Q: What does GGA-PBEsol give for the ledge along [1-10] on the (110)-oriented surface of Ir (iridium) [Fm-3m, #225] (not reconstructed, height of one monolayer) (remark: not checked against measurements; not converged with the slab's thickness or the k-mesh; the unreconstructed terrace may be unstable against steps; not resolved from the numerical error)?
A: The A in the step energy per length β(w) = β0 + A/w² (w = terrace width) is 348 meV Å.

Q: What does RPBE on rescaled PBEsol geometries give for the A-type step on the (111) surface of CoSi2 (cobalt disilicide) (fluorite structure, unreconstructed, single-layer step) (remark: not checked against measurements; not resolved from the numerical error)?
A: The A in the step energy per length β(w) = β0 + A/w² (w = terrace width) is 466 meV Å.